DFT results

compound & symmetry & method & avg. distance from S to its 5 NNs [angstrom] \\
\hline
Ta3TeS & Cmcm & r²SCAN+D3(BJ) & 2.554 \\
ordered Zr$_3$Se$_{0.5}$S$_{1.5}$ & Amm2, #38 & r²SCAN+D3(BJ) & 2.641 \\